Calculated properties

With r²SCAN, we obtain for Ca<sub>3</sub>Ag<sub>3</sub>AsP<sub>2</sub> (space group P-62m) (remark: metallic, and in good metals electrons carry most of the heat) a Pugh's ductility index (B/G) of 1.63, a speed of sound (longitudinal) of 4.96 km s⁻¹, a transverse sound velocity of 2.89 km s⁻¹, a Debye velocity of 3.20 km s⁻¹, a Debye characteristic temperature of 349 K and a minimal lattice thermal conductivity (k<sub>min</sub>) of 0.80 W/(m K).

Calculations on SrLa<sub>3</sub>Ru (space group Cmmm) with r²SCAN yield a ΔE<sub>f</sub> of -0.16 eV per atom.

With r2SCAN+rVV10, we obtain for NaAu(CN<sub>3</sub>S<sub>2</sub>)<sub>2</sub>·3H<sub>2</sub>O (space group P-1) an elastic stiffness C44 of 10.2 GPa, an elastic stiffness C55 of 3.8 GPa, an elastic stiffness C66 of 4.6 GPa, an elastic stiffness C14 of 1.8 GPa, an elastic stiffness C15 of 1.0 GPa and an elastic stiffness C16 of -0.3 GPa.

With r2SCAN+rVV10, we obtain for C<sub>11</sub>H<sub>11</sub>N<sub>5</sub>O<sub>7</sub> (space group P-1) an E(VB) − E(VB−1) of 0.23 eV.

With r²SCAN, we obtain for Ba<sub>3</sub>Ir<sub>4</sub>Sn<sub>16</sub> (space group I4/mmm) an average Bader volume of Ba of 29.7 Å3, an average Bader volume of Ir of 26.5 Å3 and an average Bader volume of Sn of 27.2 Å3.

With r²SCAN, we obtain for Ni<sub>12</sub>Cu<sub>2</sub>Si<sub>7</sub> (space group P-6) an Im ε<sub>inter</sub> at ħω = 3 eV of 9.2 and an Im ε<sub>inter</sub> at ħω = 5 eV of 10.

With r²SCAN, we obtain for Hf<sub>5</sub>MnSn<sub>2</sub> (space group I4/mcm) a number of 5d electrons per hafnium atom in filled states of 3.1, a mean energy of the filled hafnium 5d states measured from the Fermi level of -1.92 eV, a number of 3d electrons per manganese atom in filled states of 5.7, a mean energy of the filled manganese 3d states measured from the Fermi level of -2.30 eV, a number of 5s electrons per tin atom in filled states of 1.3 and a mean energy of the filled tin 5s states measured from the Fermi level of -8.19 eV.

Calculations on Fr2Li2HfTe4 (space group C222) with r2SCAN+rVV10 yield an electron density-of-states effective mass of 1.2 m₀, an effective density of states at the conduction band edge at 300 K of 3.4e+19 cm⁻³, an energy offset of the second conduction band from the first of 0.23 eV, a hole effective mass m<sub>p</sub>* of 0.82 m₀, a density-of-states mass m<sub>d</sub>* for holes of 0.80 m₀ and an effective DOS N<sub>v</sub> (T = 300 K) of 1.8e+19 cm⁻³.

With r²SCAN, we obtain for Ti<sub>6</sub>O (space group P-31c) a d<sub>NN</sub>(Ti–O) of 2.09 angstrom.

Calculations on TaFeB (space group P-62m) with r²SCAN (remark: metallic, and in good metals electrons carry most of the heat) yield a Pugh's ductility index (B/G) of 1.41, a speed of sound (longitudinal) of 6.41 km s⁻¹, a transverse sound velocity of 3.87 km s⁻¹, a Debye velocity of 4.28 km s⁻¹, a Debye characteristic temperature of 573 K and a minimal lattice thermal conductivity (k<sub>min</sub>) of 1.6 W/(m K).

Calculations on CaAg2In (space group P63/mmc) with r²SCAN yield a spectral reflectance R(λ) at 450 nm of 50 %, a spectral reflectance R(λ) at 550 nm of 55 %, a spectral reflectance R(λ) at 633 nm of 76 % and a spectral reflectance R(λ) at 650 nm of 77 %.

With r²SCAN, we obtain for Na4V2O7 (space group C2/m) an electron density-of-states effective mass of 6.6 m₀, an effective density of states at the conduction band edge at 300 K of 4.3e+20 cm⁻³, an energy offset of the second conduction band from the first of 0.07 eV, a hole effective mass m<sub>p</sub>* of 4.2 m₀, a density-of-states mass m<sub>d</sub>* for holes of 5.4 m₀ and an effective DOS N<sub>v</sub> (T = 300 K) of 3.2e+20 cm⁻³.

With r²SCAN, we obtain for Mg3WRh4 (space group P4/mmm) an abs. cross section per particle volume (small sphere in water, 400–700 nm) of 18 μm²/μm³ and an abs. cross section per particle volume (small sphere in water, 700–1350 nm) of 4.7 μm²/μm³.

With r2SCAN+rVV10, we obtain for Cs<sub>4</sub>AgI<sub>3</sub> (space group Cmmm) a computed smallest direct gap including spin–orbit coupling (SOC) of 2.42 eV.

Calculations on LiTlMnCl<sub>6</sub> (space group P312) with r2SCAN+U+rVV10 yield an abs(m<sub>spin</sub>) on Mn (SOC) of 4.45 μB.

Calculations on YbBe13 (space group Fm-3c) with r²SCAN yield a computed energy gap of 0.00 eV.

Calculations on KIn<sub>2</sub>PuI<sub>6</sub> (space group R3) with r2SCAN+rVV10 yield a magnetization M of 0.50 μB per atom.

With r²SCAN, we obtain for Sr10Si10O (space group Immm) a V<sub>zz</sub> at the O nucleus of -3.71 ×10²¹ V/m², an asymmetry parameter η of the O EFG tensor of 0.67, an O quadrupolar coupling constant C<sub>Q</sub> (absolute value) of 2.30 MHz and a highest pure quadrupole resonance frequency of oxygen of 0.641 MHz.

Calculations on C<sub>10</sub>H<sub>19</sub>NO (space group P2<sub>1</sub>) with r2SCAN+rVV10 yield an electron effective mass m* of 2.30 m₀.

Calculations on CaPt<sub>2</sub>SnSi (space group P4/nmm) with r²SCAN yield a ħω_p (intraband, unscreened) of 5.06 eV, a lowest of the three principal unscreened plasma energies of 3.42 eV, a lowest plasmon energy of 14.57 eV, a plasmonic figure of merit −ε′/ε″ at 633 nm of 0.66, a solar absorptance α<sub>s</sub> (opaque) of 36 % and a VLT (10 nm film) of 33 %.

With r²SCAN, we obtain for ordered Sr<sub>2.5</sub>Ca<sub>0.5</sub>Mg<sub>2</sub> (space group P4/mmm) (remark: metallic, and in good metals electrons carry most of the heat) a Pugh's ductility index (B/G) of 1.58, a speed of sound (longitudinal) of 3.79 km s⁻¹, a transverse sound velocity of 2.22 km s⁻¹, a Debye velocity of 2.46 km s⁻¹, a Debye characteristic temperature of 215 K and a minimal lattice thermal conductivity (k<sub>min</sub>) of 0.39 W/(m K).

With r2SCAN+U, we obtain for Mn(SO<sub>4</sub>)Cl (space group C2/c) an electron effective mass m* of 5.80 m₀.

With r2SCAN shifted to the HSE06 gap, we obtain for SrAgSF (space group P4/nmm) a RI (long-wavelength limit) of 2.20, a high-frequency relative permittivity of 4.83, a refractive index n (λ = 589 nm) of 2.34, a birefringence in the long-wavelength limit of 0.006, a birefringence at a wavelength of 589 nm of 0.050 and a direct absorption onset at α = 1 μm⁻¹ of 2.35 eV.

With r²SCAN, we obtain for fergusonite LuNbO4 (space group C2/c) a bandgap pressure coefficient α<sub>P</sub> of -5.1 meV/GPa, a computed slope of E<sub>g</sub> versus the natural logarithm of volume of 0.82 eV, a computed dE_g^dir/d ln V of -0.48 eV and a bulk modulus under hydrostatic loading of 160 GPa.

With r2SCAN+rVV10, we obtain for La<sub>6</sub>ScTe<sub>8</sub> (space group R-3) a ΔE<sub>f</sub> of -1.71 eV per atom.

Calculations on Nb<sub>2</sub>Ni<sub>2</sub>Pd (space group P4/mbm) with r²SCAN yield a computed energy gap of 0.00 eV.

With r²SCAN, we obtain for La3CoSn3 (space group C2/m) an ω<sub>p</sub> of 1.11 eV, a root mean square (RMS) electron velocity on the Fermi surface of 1.96 ×10⁵ m/s, an interconnect figure of merit ρλ of 89.3 ×10⁻¹⁶ Ω m², an ω<sub>p</sub>,min of 0.93 eV, a plasma frequency along the direction where it is highest of 1.21 eV and a resistivity scaling figure of merit ρλ for the best axis of 68.7 ×10⁻¹⁶ Ω m².

With r²SCAN, we obtain for Mg<sub>3</sub>CoPd<sub>2</sub>Sn<sub>3</sub> (space group P-62m) a DOS at E<sub>F</sub> with SOC of 0.33 per eV per atom.

With r²SCAN, we obtain for CuNiAsS<sub>2</sub> (space group Cmc2<sub>1</sub>) a number of 4p electrons per arsenic atom in filled states of 3.2, a mean energy of the filled arsenic 4p states measured from the Fermi level of -4.29 eV, a number of 3p electrons per sulfur atom in filled states of 4.7 and a mean energy of the filled sulfur 3p states measured from the Fermi level of -4.14 eV.

With r²SCAN, we obtain for CoIr2 (space group Pnma) an ω<sub>p</sub> of 2.74 eV, a root mean square (RMS) electron velocity on the Fermi surface of 1.94 ×10⁵ m/s, an interconnect figure of merit ρλ of 14.0 ×10⁻¹⁶ Ω m², an ω<sub>p</sub>,min of 2.46 eV, a plasma frequency along the direction where it is highest of 3.10 eV and a resistivity scaling figure of merit ρλ for the best axis of 11.3 ×10⁻¹⁶ Ω m².

Calculations on ScH<sub>2</sub>Br<sub>3</sub> (space group P6<sub>3</sub>/mmc) with r2SCAN+rVV10 yield a H–H nearest-neighbor distance of 0.74 angstrom and a d<sub>NN</sub>(Sc–Br) of 2.65 angstrom.

Calculations on Tl<sub>2</sub>SrBe<sub>2</sub>F<sub>8</sub> (space group C2) with r2SCAN+rVV10 yield an effective hole mass parallel to a of 2.9 m₀, a m<sub>h</sub>* (∥ b) of 3.8 m₀ and a hole effective mass perpendicular to the ab plane of 10 m₀.